Q: What does DFT (r2SCAN) give for MgNiN [P4/mmm]?
A: The lowest zone-center optical phonon frequency (negative if imaginary) is 232.5 cm-1.

Q: What does DFT (LDA) give for the (010) surface of ordered PbSe₀.₆Te₀.₄ [Immm] (12.5 Å film)?
A: The calculated smallest valence-to-conduction band gap at the same k-point is 0.796 eV.

Q: What does hybrid DFT (HSE06) give for Ta₂Nb₂TiC₅ [R3m]?
A: The electronic DOS in a window of about ±0.4 eV centered on the Fermi energy is 0.271 states/eV per atom.

Task: estimate the DFT (LDA) result for a 2D sheet of ZrSn₃S₇Se [Pm] (2 layers).
Answer: conduction band minimum below the vacuum level 6.11 eV

Task: estimate the hybrid DFT (HSE06) result for TiV₃ZnAlC₂ [Cm] (remark: doubtful: it includes the strain energy of another functional's geometry).
Answer: alloy formation enthalpy from the P-6m2 parent compounds V₄ZnAlC₂ and Ti₄ZnAlC₂ -5.800 meV per atom

Q: What does DFT (PBEsol) give for Hf₆MnVN₂ [Amm2]?
A: The electronic DOS in a window of about ±0.4 eV centered on the Fermi energy is 0.957 states/eV per atom, the spin polarisation of the electronic states near the Fermi level is -0.16 %, the G_VRH is 70.84 GPa, the Young's modulus E in the Hill approximation is 186.7 GPa, the maximum phonon frequency at Γ (simulation cell) is 551.4 cm-1 and the highest spin moment of any atom is 1.116 μ_B.

Q: What does HISS give for Sc₂RuNi [Fm-3m]?
A: The calculated band gap is 0.00 eV.

Q: What does hybrid DFT (HSE06) give for the (10-10) surface of Sc₃RuRh₂Ga₃ [P-62m] (18.9 Å film)?
A: The electronic DOS in a window of about ±0.2 eV centered on the Fermi energy is 0.449 states/eV per atom.